Computed values

Q: What does r2SCAN+rVV10 with HSE06 band edges give for hexagonal Os(10-10) deposited on cubic LiH(100) (remark: this method failed a lab check: a barrier's change between two metals on one substrate)?
A: The n-SBH is 0.826 eV and the p-SBH is 3.14 eV.

Task: estimate the r2SCAN+rVV10 with HSE06 band edges result for rhombohedral Sb(01-15) deposited on orthorhombic SrCaSi(001) (remark: this method failed a lab check: a barrier's change between two metals on one substrate).
Answer: n-SBH 0.456 eV and p-SBH 0.385 eV